Q: What does SevenNet-l3i5 (machine-learned potential) give for SbAl2NAs2 in Imm2?
A: The lowest Γ-point phonon frequency excluding acoustic modes (imaginary reported as negative) is 66.47 1/cm.

Q: What does r2SCAN meta-GGA give for Sr2Cs2AsSb in P4mm, tetragonal?
A: The lowest Γ-point phonon frequency excluding acoustic modes (imaginary reported as negative) is 28.50 1/cm.

Task: estimate the PET-MAD-S 1.6 (machine-learned potential) result for Mg4Cd2STe5 in P3m1.
Answer: lowest Γ-point phonon frequency excluding acoustic modes (imaginary reported as negative) 23.02 1/cm

Q: What does SevenNet-l3i5 (machine-learned potential) give for Ni4Fe3Cr2 in C2/m, monoclinic?
A: The lowest Γ-point phonon frequency excluding acoustic modes (imaginary reported as negative) is 54.11 1/cm.

Task: estimate the PET-OMat-S (machine-learned potential) result for LuB12 in Fm-3m.
Answer: lowest Γ-point phonon frequency excluding acoustic modes (imaginary reported as negative) 133.5 1/cm

Task: estimate the PET-OMAD-S (machine-learned potential) result for ZnLaSc4 in Pmma, orthorhombic.
Answer: lowest Γ-point phonon frequency excluding acoustic modes (imaginary reported as negative) 50.65 1/cm

Q: What does r2SCAN meta-GGA give for ZnAu2Ti in P4/mmm, tetragonal?
A: The lowest Γ-point phonon frequency excluding acoustic modes (imaginary reported as negative) is 68.01 1/cm.

Q: What does DFT (PBEsol) give for Cd2GeO4 in I-42d?
A: The lowest Γ-point phonon frequency excluding acoustic modes (imaginary reported as negative) is 58.45 1/cm.

Q: What does PET-OMat-S (machine-learned potential) give for TiHf2Si2 in C2/m, monoclinic?
A: The lowest Γ-point phonon frequency excluding acoustic modes (imaginary reported as negative) is 78.34 1/cm.

Q: What does HSE06+D3(BJ) give for C4H8N2OS in P21/c?
A: The lowest Γ-point phonon frequency excluding acoustic modes (imaginary reported as negative) is 32.59 1/cm.

Q: What does DFT (PBEsol) give for B4P3As in I-42m (-3% uniaxial strain along [001], other dimensions held)?
A: The lowest Γ-point phonon frequency excluding acoustic modes (imaginary reported as negative) is 250.6 1/cm.

Task: estimate the r2SCAN meta-GGA result for ZnKRbTe in F-43m, cubic.
Answer: lowest Γ-point phonon frequency excluding acoustic modes (imaginary reported as negative) 46.18 1/cm